DFT results

1. ordered Hf0.5Zr0.5O2 (Pc), Ta on the Hf site, polar orthorhombic phase, Hf and Zr in alternate (001) planes, charge -1, spin 1, about C1 symmetry, nucleus: O with 2 Zr at 2.12 to 2.25 Å, 1 Hf at 2.16 Å and 1 Ta at 2.17 Å, 2.17 Å from the atom with the most spin: r²SCAN on HSE06 geometries ¹⁷O quadrupolar coupling constant CQ -1.73 MHz, local spin population from Voronoi analysis 0.075 electrons
2. alpha-Al2O3 (R-3c), Ge on the Al site neighboring Si on the Al site, charge -1, spin 1/2, about C3 symmetry, nucleus: O with 1 Si at 1.77 Å and 2 Al at 1.81 to 1.84 Å, 2.77 Å from the atom with the most spin, mean of 3 alike: r²SCAN on HSE06 geometries (remark: this charge is never the stable one) ¹⁷O quadrupolar coupling constant CQ 4.64 MHz, local spin population from Voronoi analysis 0.040 electrons